crystal  method  remark  reaction energy for substituting S for Si, consuming H2S(g) and releasing H2(g) and Si(s) [eV]  segregation energy E_seg with respect to the same type of site at a depth of 4.5 Å (negative if this site is favoured) [eV]
S in place of one Si atom 2.3 Å below the Mo/Si-terminated tetragonal MoSi2(110) surface  BEEF-vdW on rescaled rev-vdW-DF2 geometries  the same calculation in rev-vdW-DF2 missed its lab check on pure metals  1.18  -0.22